Simulation summary

Formula  Space group  Case  Theory  Remark  ΔE_f [eV]
IrCo2Ni  I-4m2  point defect V_Co^0 (site 1 of 2), pure-element reservoirs, 32-atom supercell  PET-OMat-S (machine-learned potential)  -  1.74
LaCu4Al8  Immm  point defect La_Al^0 (site 2 of 4), pure-element reservoirs, 26-atom supercell  PET-OMat-S (machine-learned potential)  -  1.72
Pb4S3Te  Amm2  neutral Pb-on-Te antisite, 32-atom cell, from the pure elements  GGA-PBEsol  -  2.38
Au2Ag  I4_1/amd  point defect V_Ag^0, 24-atom host supercell, Au-rich regime  r²SCAN  -  0.52
Zr6AuSn2  P31m  point defect Au_Zr^0 (13-fold site), pure-element reservoirs, 27-atom supercell  r2SCAN+D3(BJ)+SOC  doubtful: it includes the strain energy of another functional's geometry  1.48
PdAuAg6  P-6m2  point defect Ag_i^0, pure-element reservoirs, 24-atom supercell  HSE  doubtful: it includes the strain energy of another functional's geometry  3.13
Sc5PS4  Immm  point defect S_i^0, pure-element reservoirs, 30-atom supercell  r²SCAN  -  2.88
MgNiZn11  P-1  point defect O_i^0, pure-element reservoirs, 26-atom supercell  GGA-PBEsol  -  -1.88
TiNbZn2  P4/mmm  point defect N_i^0, pure-element reservoirs, 32-atom supercell  GGA-PBEsol  -  -1.89
Pd4Cu3Sn2  C2/m  point defect V_Pd^0 (next to 4 Cu, 4 Pd and 4 Sn), pure-element reservoirs, 36-atom supercell  GGA-PBEsol  -  1.25
NbPtGe  P21/m  neutral Nb vacancy (next to 5 Ge and 5 Pt), 36-atom cell, from the pure elements  GGA-PBEsol  -  0.69
MgTi2Sn  P4/mmm  point defect Ti_Sn^0, pure-element reservoirs, 32-atom supercell  GGA-PBEsol  -  1.72
Sc4InGa3N8  P3m1  neutral Ga vacancy (site 2 of 3), 48-atom cell, from the pure elements  HSE  doubtful: it includes the strain energy of another functional's geometry  7.44
K2TiS3  C2/c  point defect V_Ti^0, pure-element reservoirs, 24-atom supercell  GGA-PBEsol  -  5.61
WPt6In  P4/mmm  point defect V_Pt^0 (next to 4 In and 8 Pt), pure-element reservoirs, 32-atom supercell  r²SCAN  -  0.71
Ba3CaIr2O9  P-3m1  neutral N interstitial, 30-atom cell, from the pure elements  DFT-LDA  doubtful: it includes the strain energy of another functional's geometry  1.57
Ni2CuAl3  P21/m  neutral Cu vacancy, 24-atom cell, from the pure elements  DFT-LDA  doubtful: it includes the strain energy of another functional's geometry  0.45
InSb3SeTe5  R3m  neutral Te vacancy (site 4 of 5), 40-atom cell, from the pure elements  rev-vdW-DF2  doubtful: it includes the strain energy of another functional's geometry  1.24
double perovskite LiLa2RuO6  -  point defect H_i^0, pure-element reservoirs, 40-atom supercell  MACE-MPA-0 (machine-learned potential)  not the ground state  -0.70
InGa2Al4N7  R3m  point defect V_N^0 (site 4 of 7), pure-element reservoirs, 42-atom supercell  HSE  doubtful: it includes the strain energy of another functional's geometry  4.77
Sr7In3O2  P2/m  point defect V_Sr^0 (site 4 of 4), pure-element reservoirs, 24-atom supercell  HSE  doubtful: it includes the strain energy of another functional's geometry  1.24
Tl5Te2Br  I4/mcm  neutral Te-on-Br antisite, 32-atom cell, from the pure elements  GGA-PBEsol  -  1.31
Zr2Ir  I4/mcm  point defect V_Ir^0, 24-atom host supercell, Zr-rich regime  r²SCAN  -  1.46
SbP (antimony phosphide)  P-1  point defect Sb_P^0, 36-atom host supercell, P-rich regime  r2SCAN+rVV10  doubtful: it includes the strain energy of another functional's geometry  0.26
CaZr2Pd9  P4/mmm  point defect V_Zr^0, pure-element reservoirs, 24-atom supercell  PET-OMat-S (machine-learned potential)  -  4.81
Zr3WN6  Cmc21  neutral W interstitial, 40-atom cell, from the pure elements  optB86b-vdW  doubtful: it includes the strain energy of another functional's geometry  3.07
Mg2V2O7 (magnesium pyrovanadate)  C2/m  point defect v_O^0 (4-fold site), pure-element reservoirs, 33-atom supercell  r²SCAN  -  4.36
CaC6  P6_3/mmc  point defect V_C^0, 42-atom host supercell, Ca-rich regime  HSE  doubtful: it includes the strain energy of another functional's geometry  3.74
Sc6RuP2  P31m  neutral Ru-on-P antisite, 27-atom cell, from the pure elements  PET-MAD-S 1.6 (machine-learned potential)  -  2.81
Te3Se4  C2/m  point defect Se_Te^0 (site 1 of 2), 35-atom host supercell, Te-rich regime  rev-vdW-DF2  doubtful: it includes the strain energy of another functional's geometry  0.01
Bi2Se3 (bismuth selenide)  R-3c  point defect O_i^0, 30-atom host supercell, Se-rich regime  MS0  doubtful: it includes the strain energy of another functional's geometry  -0.54
MoCuAl10  P-1  neutral Mo-on-Al antisite (next to 9 Al and 3 Mo), 36-atom cell, from the pure elements  SevenNet-0 (machine-learned potential)  -  -0.71